1. solid Co(C14H20Si2) (C14H20Si2 has SMILES C[Si](C)(c1ccc[cH-]1)[Si](C)(C)[c-]1cccc1), molecular crystal, space group P21, 2 formula units per primitive cell: PBE0-D4//rev-vdW-DF2 (remark: the same calculation in rev-vdW-DF2 missed its lab check on differences between like compounds) static sublimation energy without vibrational contributions 101.5 kJ mol⁻¹, approximate solid-to-gas enthalpy change at 298 K (static energy change − 2RT) 96.5 kJ mol⁻¹, D4 dispersion correction to the static sublimation energy 109.1 kJ mol⁻¹
2. N on O's site in amorphous In-Ga-Zn oxide (In:Ga:Zn = 1:1:2), charge 0, with N bonded to Zn at 1.95 Å, Zn at 1.95 Å, In at 2.20 Å, Zn at 2.38 Å: r2SCAN (remark: a learned potential made the glass) net charge on that N (Bader partitioning) -1.15 e
3. Al0.75Sc0.25N (wurtzite), Zr content 6.25% of cation sites, compensating cation vacancies 2.08% of cation sites, (0001) film at +3% biaxial strain, one quasi-random Al32Sc12Zr3N48 cell: LDA (remark: not checked against measurements; linear only in small fields) static dielectric constant perpendicular to c at fixed strain 10.46, ε33^S (static) 20.27
4. BaNi12B6 (R-3m), r2SCAN structure: HSE06 + Boltzmann transport with a constant relaxation time (remark: the same calculation in r2SCAN missed its lab check on Hall coefficients for a constant mean free path; a component's sign depends on the scattering that is assumed) weak-field ordinary Hall coefficient at 295 K with the magnetic field along the a axis -2.04 ×10⁻¹⁰ m³/C, weak-field ordinary Hall constant at 295 K for a c-axis field (positive if hole-like) 0.018 ×10⁻¹⁰ m³/C, direction-averaged ordinary low-field Hall coefficient RH at 295 K (negative for electrons) -1.36 ×10⁻¹⁰ m³/C
5. a rearranged form of fluorinated β-Ga2O3(010), with terminal F and bridging F, after adsorbing 5.8 HF per nm², 1.37 nm² cell: r²SCAN+rVV10 (remark: a rebuilt layer, which a real surface needn't reach) number of severed backbonds in the slab cell 16
6. rutile TiO2, (100) film strained 50% of the way to the lattice of SnO2, space group Pnn2: LDA (remark: not checked against measurements) calculated band gap Eg 2.01 eV
7. Dy2O3 (Ia-3), B on Dy's site, on the 8a site with 6 O neighbours at a mean 2.28 Å: HSE06 free-to-bound emission linewidth at 300 K (electron capture in charge state +1) 0.66 eV
8. InGaZnO4 (amorphous), O atom (bonded to 4 Zn; 2.98 Å from the defect) at an O vacancy holding one H (charge +1; as H on metal; the missing O was bonded to 3 In and 1 Zn; nearest metals In at 2.1 Å, In at 2.3 Å, In at 2.4 Å, Zn at 2.4 Å and Zn at 3.0 Å): r2SCAN (remark: such values missed their lab check; a learned potential made the glass) NQCC C_Q for ¹⁷O 3.58 MHz, EFG asymmetry parameter η 0.17
9. amorphous SiO2 surface bearing 4.1 OH groups per nm², reaction [C5H9O2]* + HfCp(NMe2)3 → NMe2* + [C5H9O2]Hf(C5H5)(NMe2)2 (HfCp(NMe2)3 = (cyclopentadienyl)tris(dimethylamido)hafnium) at a full inhibitor layer of pivalic acid (bound by tBuCOOH + OH* → C5H9O2* + H2O; 2.8 per nm²), 1.45 nm² cell, gas at 10 Pa: transition-state theory on HSE06-D3(BJ)//r²SCAN+rVV10 (remark: not checked against measurements; a spectator ligand has slipped on or left its metal; one patch of a glass that a learned potential made; the slab has a lower form; with estimated vibrations) log₁₀ of the net reaction rate per surface site (s⁻¹) at 150 °C, side reactions ignored -28.0, log₁₀ of the net reaction rate per surface site (s⁻¹) at 250 °C, side reactions ignored -23.8, log₁₀ of the net reaction rate per surface site (s⁻¹) at 350 °C, side reactions ignored -21.0
10. clean tungsten (110) surface, HfCl4 adsorbed on a full inhibitor layer of benzotriazole (bound by benzotriazole → C6H5N3*; 2.0 per nm²), 1.48 nm² cell: rev-vdW-DF2//r²SCAN+rVV10 (remark: not checked against measurements) adsorption energy for molecular (undissociated) adsorption, negative if favourable -1.16 eV
11. Al–O bond-breaking reaction between H2PO4⁻ and Al(OH)2(H2O)-OSi(OH)3 (aluminum silicate in the cluster approximation) under aqueous conditions, 3 further explicit waters, etchant at 1 mol/L, a path on which the metal first binds the new group: PBE0-D3(BJ)/SMD//B3LYP-D4 (remark: this method missed its lab check; includes the metal's uptake of water; the metal may hold too few waters; forms with a further bridge, which can be much lower, were left out) relative Gibbs energy of the pre-reactive complex (25 °C, separated reactants as zero) -37.9 kJ mol⁻¹, relative Gibbs energy of TS1 (Al-O bond forming and H transfer, 25 °C, separated reactants taken as zero) -7.8 kJ mol⁻¹, ΔG of the first intermediate (bond unbroken, new non-aqua ligand on the metal) vs. separated reactants at 25 °C -66.6 kJ mol⁻¹, G(INT2) − G(separated reactants) at 25 °C (bond intact, new non-aqua ligand on the metal) -26.9 kJ mol⁻¹, ΔG(TS3, Al–O cleavage) vs. separated reactants at 25 °C -18.6 kJ mol⁻¹, G(product complex) − G(separated reactants) at 25 °C -48.4 kJ mol⁻¹
12. RhSi3Y2 (P6_3/mmc, no. 194), r2SCAN structure: r²SCAN + SOC + Boltzmann transport with a constant mean free path (remark: not checked against measurements) three-axis-averaged transverse orbital Δρ/ρ(0) at Bℓ = 100 T nm (ℓ the mean free path) 4.8 %, three-axis-averaged transverse orbital Δρ/ρ(0) at Bℓ = 1000 T nm (ℓ the mean free path) 110 %, longitudinal orbital magnetoresistance Δρ/ρ at Bℓ = 100 T nm, averaged over three axes 2.0 %, longitudinal orbital magnetoresistance Δρ/ρ at Bℓ = 1000 T nm, averaged over three axes 23 %
13. isolated system of one neutral titanium atom and one neutral krypton atom, lowest electronic state found, spin-unrestricted: scalar-relativistic CCSD(T) (remark: unlike r2SCAN's) Nα − Nβ at R = 2.6 Å 2, Nα − Nβ at R = 2.8 Å 2, Nα − Nβ at R = 3 Å 2
14. ordered Hf0.5Zr0.5O2 (Cmmm, no. 65), Zr-site W, in the growth that favours it most, with chemical potentials relative to the elements of 0 eV for W and -4.94 eV for Zr: r²SCAN with HSE06 band edges (remark: the host itself is unstable; the chemical potentials are unsure; not checked against measurements) E_f(q = +2, EF = E_VBM) -5.92 eV, E_f(q = +1, EF = E_VBM) -2.87 eV, E_f(q = 0, EF = E_VBM) 0.68 eV, E_f(q = -1, EF = E_VBM) 4.68 eV, E_form (EF at midgap) -0.62 eV
15. the reaction HCHO* → CH2* + O* on Mo(110): optB88-vdW//rev-vdW-DF2 (remark: the same calculation in rev-vdW-DF2 missed its lab check) ETS − EIS, with the adsorbed reactant as initial state 0.39 eV, apparent activation energy relative to the gas-phase reactant -1.94 eV
16. Bi/Li-substituted SrTiO3 in the perovskite structure (1 Sr-site Bi and 1 Sr-site Li per 4 f.u.), lowest arrangement found, stress-free, space group Pm, pseudocubic axes a ≤ b ≤ c: PBEsol (remark: the same calculation in PBEsol on the r2SCAN+rVV10 structure missed its lab check) ε∞ along a 6.20, bb component of the electronic dielectric tensor 6.20, optical dielectric constant along the c axis 5.81